Calculated properties

## MnN2Se2 (C2/m, no. 12), spins up-up-down
rev-vdW-DF2 results
mean nearest-neighbor separation: 1.918 angstrom

## InGeP (R3m, no. 160), on the lattice of NaGeP
DFT (r2SCAN) results
mean nearest-neighbor separation: 2.618 angstrom
mean bond length between the In site and its 14 nearest neighbours: 3.362 angstrom